intermetallic Nb2V3Fe (P63/mmc, hexagonal) / r²SCAN + SOC / magnetocrystalline anisotropy constant: -0.64 MJ/m³ / anisotropy energy E_ani: -0.35 meV per magnetic atom / μ₀M_spin: 0.11 T
C13H13BrN2O4 (P-1, triclinic) / r²SCAN+rVV10 / nearest-neighbour H–O distance: 0.98 Å / nearest-neighbour C–H distance: 1.08 Å / nearest-neighbour O–N distance: 1.23 Å / nearest-neighbour C–N distance: 1.29 Å / nearest-neighbour spacing d(C–C): 1.35 Å / nearest-neighbour C–Br distance: 1.91 Å
Ni5SiBi (P4/mmm, tetragonal) / r2SCAN meta-GGA / reflection dip wavelength λ_dip: 400 nm / minimum reflectance of the dip: 39 %
manganese bismuth telluride (C2/m, monoclinic) / r²SCAN+rVV10 / m*_DOS (electrons): 1.7 m_e / effective density of states for electrons at T = 300 K: 5.6e+19 per cm³ / energy offset of the next same-spin conduction band: 0.00 eV / hole eff. mass: 0.97 m_e / density of states effective mass of holes: 2.5 m_e / effective valence band density of states (300 K): 9.9e+19 per cm³
C14H11ClN2O (P-1, triclinic) / r²SCAN+rVV10 / convex hull distance ΔE_hull: 247 meV per atom / cohesive energy of the solid: 5.17 eV atom⁻¹ / density: 1.51 g/cm³
cobalt ruthenium silicide CoRuSi (P4/nmm, tetragonal) / r2SCAN meta-GGA / ΔEf: -0.33 eV atom⁻¹
intermetallic Mn6CoIr (Amm2, orthorhombic) / r2SCAN meta-GGA / local magnetic moment on Co: 1.63 μB / local magnetic moment on Ir: 0.34 μB
La2IrPdAs2O2 (P-4m2, tetragonal) / r2SCAN meta-GGA / Vzz(La): 7.48 ×10²¹ V/m² / EFG asymmetry parameter η at the La site: 0.28 / modulus of the lanthanum nuclear quadrupole coupling e²Qq/h: 37.2 MHz / position of the highest-frequency peak in the lanthanum NQR spectrum: 7.92 MHz / Vzz(As): 2.56 ×10²¹ V/m² / EFG asymmetry parameter η at the As site: 0.93
CsCmTe2 (P63/mmc, hexagonal) / r²SCAN+rVV10 / V/N: 40.1 Å^3/atom
cesium manganese iodide Cs2MnI5 (P4/mmm, tetragonal) / r²SCAN+U+rVV10 / local magnetic moment on Mn: 4.39 μB
intermetallic W2RhIr (Pmm2, orthorhombic) / r2SCAN meta-GGA / ⟨q_Bader⟩(W): 0.81 e / ⟨q_Bader⟩(Rh): -0.64 e / ⟨q_Bader⟩(Ir): -0.98 e
KLiIBr (P3m1, trigonal) / r²SCAN shifted to the HSE06 gap + SOC / n⊥c (λ = 589 nm): 1.73 / refractive index n in the crystallographic c direction at λ = 589 nm: 1.71